DFT (PBEsol) gives Hf₂Si (space group I4/mcm, #140) a density of 11.75 g/cm³, a mean distance to the nearest neighbour of 2.705 Å, a lattice constant a of 6.504 Å, a lattice constant c of 5.147 Å and a mean distance from the Hf site to its 15 nearest neighbours of 3.145 Å. Experimentally, it has a density of 11.7 g/cm³ (C16, X-ray density) and a = 6.48, c = 5.21 Å (tetragonal).
DFT (PBEsol) predicts that cubic Laves phase YAl₂ ((001) biaxial strain, ε = +1.5%) has a density of 3.892 g/cm³, a mean distance to the nearest neighbour of 2.926 Å, a shortest distance from Al to its first shell of neighbours of 2.774 Å, a longest distance from Al to its first shell of neighbours of 2.802 Å and a strain normal to the (001) plane of -0.563 %. Measurements on unstrained YAl2 (Fd-3m) find a density of 3.933 g/cm³ (X-ray density).
DFT (PBE) gives HfSn₃O₈ (space group P2, #3) a density of 7.396 g/cm³, a mean distance to the nearest neighbour of 2.059 Å, a lattice constant a of 4.845 Å, a lattice constant b of 5.807 Å, a lattice constant c of 5.287 Å and a β of the conventional cell of 90.65 °.
DFT (PBEsol) gives fct FePt a density of 15.54 g/cm³, a mean distance to the nearest neighbour of 2.656 Å, a lattice constant a of 2.687 Å, a lattice constant c of 3.712 Å and a mean distance from the Fe site to its 12 nearest neighbours of 2.667 Å. Experiment gives it a = 2.72, c = 3.72 Å (tetragonal, primitive tetragonal cell, X-ray powder diffraction). Experiment gives FePt (tetraferroplatinum, P4/mmm) a density of 15.07 g/cm³.
DFT (PBEsol) predicts that AlTaO4 (space group I41md) has a density of 7.282 g/cm³, a mean distance to the nearest neighbour of 1.908 Å, a lattice constant a of 6.474 Å, a lattice constant c of 5.917 Å and a shortest distance from Al to another atom of 1.889 Å. Measurements on AlTaO4 (alumotantite, Pbcn) find a density of 7.47 g/cm³.
DFT (PBE) gives K2Te (space group Fm-3m) (-1% biaxial strain in the (110) plane) a density of 2.474 g/cm³, a mean distance to the nearest neighbour of 3.540 Å, a shortest distance from Te to its first shell of neighbours of 3.540 Å, a longest distance from Te to its first shell of neighbours of 3.567 Å and a strain normal to the (110) plane of 0.784 %. Measurements on unstrained K2Te (fluorite, Fm-3m) find a density of 2.52 g/cm³ (pycnometric).
DFT (r2SCAN) gives Rb₃Ag₃Bi₂ (space group P6̄m2, #187) a density of 5.774 g/cm³, a mean distance to the nearest neighbour of 3.172 Å, a lattice constant a of 5.617 Å, a lattice constant c of 10.51 Å and a mean distance from the Rb site to its first shell of neighbours of 3.627 Å.
DFT (PBEsol) predicts that antiperovskite La₃InN ((001) biaxial strain, ε = +2.4%) has a density of 6.732 g/cm³, a mean distance to the nearest neighbour of 2.759 Å, a shortest distance from In to its first shell of neighbours of 3.603 Å, a longest distance from In to its first shell of neighbours of 3.667 Å and a strain normal to the (001) plane of -1.168 %. Measurements on unstrained La3InN (cubic, Pm-3m) find a density of 6.821 g/cm³ (calculated from X-ray lattice parameter).
DFT (PBE) gives Cr2CoPd (space group P4/mmm) (remark: doubtful) a density of 9.187 g/cm³, a mean distance to the nearest neighbour of 2.508 Å, a lattice constant a of 2.554 Å, a lattice constant c of 7.467 Å and a mean distance from the Cr site to its 13 nearest neighbours of 2.650 Å.
DFT (PBE) gives fluorite-type PtGa₂ (space group Fm3̄m, #225) ((001) biaxial strain, ε = -0.8%) a density of 10.27 g/cm³, a mean distance to the nearest neighbour of 2.600 Å, a shortest distance from Pt to its first shell of neighbours of 2.600 Å, a longest distance from Pt to its first shell of neighbours of 2.600 Å and a strain normal to the (001) plane of 1.298 %.
DFT (PBEsol) gives LiBe₂BO₃F₂ (space group R32, #155) a density of 2.414 g/cm³, a mean distance to the nearest neighbour of 1.569 Å, a lattice constant a of 4.405 Å and a mean distance from the Li site to its 6 nearest neighbours of 2.572 Å.
DFT (PBE) gives WMoO₄ (space group Cmmm, #65) a density of 8.509 g/cm³, a mean distance to the nearest neighbour of 1.978 Å, a lattice constant a of 7.007 Å, a lattice constant b of 7.038 Å, a lattice constant c of 2.721 Å and a mean distance from the Mo site to its 6 nearest neighbours of 2.039 Å.
DFT (r2SCAN) gives NaLaZr₂O₆ (space group Fm3̄m, #225) a density of 5.227 g/cm³, a mean distance to the nearest neighbour of 2.231 Å, a lattice constant a of 8.241 Å and a mean distance from the Zr site to its 6 nearest neighbours of 2.060 Å.
DFT (PBE) gives MgPtAs₂ (space group R3m, #160) a density of 6.231 g/cm³, a mean distance to the nearest neighbour of 2.450 Å, a lattice constant a of 4.197 Å, a lattice constant c of 19.35 Å and a mean distance from the Pt site to its 4 nearest neighbours of 2.447 Å.
DFT (PBE) gives Ga₃Al₂BN₆ (space group P3m1, #156) a density of 4.737 g/cm³, a mean distance to the nearest neighbour of 1.838 Å, a lattice constant a of 3.095 Å, a lattice constant c of 15.12 Å and a mean distance from the Ga site to its 4 nearest neighbours of 1.934 Å.
DFT (PBEsol) predicts that ScGa₃O₆ (space group Cm, #8) has a density of 5.491 g/cm³, a mean distance to the nearest neighbour of 1.922 Å, a lattice constant a of 11.14 Å, a lattice constant b of 3.053 Å, a lattice constant c of 6.470 Å and a β of the conventional cell of 105.8 °.
DFT (PBE) gives Co₂Pd₂SiGe (space group Pm, #6) a density of 9.068 g/cm³, a mean distance to the nearest neighbour of 2.354 Å, a lattice constant a of 5.672 Å, a lattice constant b of 3.786 Å, a lattice constant c of 7.357 Å and a β of the conventional cell of 90.16 °.
DFT (PBEsol) predicts that Sr2SnPbO6 (space group I4/m) has a density of 7.084 g/cm³, a mean distance to the nearest neighbour of 2.175 Å, a lattice constant a of 5.753 Å, a lattice constant c of 8.458 Å and a mean distance from the Pb site to its 6 nearest neighbours of 2.159 Å.
DFT (PBEsol) predicts that PbSi₅ (space group C2/m, #12) has a density of 4.236 g/cm³, a mean distance to the nearest neighbour of 2.392 Å, a lattice constant a of 17.56 Å, a lattice constant b of 3.986 Å, a lattice constant c of 7.995 Å and a β of the conventional cell of 103.1 °.
DFT (PBEsol) predicts that ZnSnO₃ (space group R32, #155) has a density of 6.739 g/cm³, a mean distance to the nearest neighbour of 2.033 Å, a lattice constant a of 5.278 Å, a lattice constant c of 14.22 Å and a mean distance from the Zn site to its 6 nearest neighbours of 2.148 Å.
DFT (PBE) predicts that Pt3Pd5Si8 (space group Cm) has a density of 9.176 g/cm³, a mean distance to the nearest neighbour of 2.449 Å, a lattice constant a of 12.16 Å, a lattice constant b of 7.092 Å, a lattice constant c of 5.632 Å and a β of the conventional cell of 90.05 °.
PBE+D3(BJ) gives NbAsBr (space group P3m1) a density of 6.497 g/cm³, a mean distance to the nearest neighbour of 2.616 Å, a lattice constant a of 3.430 Å, a lattice constant c of 6.216 Å and a mean distance from the As site to its 3 nearest neighbours of 2.577 Å.
rev-vdW-DF2 predicts that SbB2N3 (space group Fmm2) has a density of 4.542 g/cm³, a mean distance to the nearest neighbour of 1.561 Å, a lattice constant a of 6.134 Å, a lattice constant b of 8.758 Å, a lattice constant c of 5.046 Å and a mean distance from the Sb site to its 3 nearest neighbours of 2.176 Å.
DFT (PBEsol) gives β-SnTe a density of 6.614 g/cm³, a mean distance to the nearest neighbour of 3.139 Å, a lattice constant a of 6.277 Å and a mean distance from the Sn site to its 6 nearest neighbours of 3.139 Å. In experiments on SnTe (Fm-3m), the density is 6.45 g/cm³ (cubic) and a = 6.298 Å (cubic).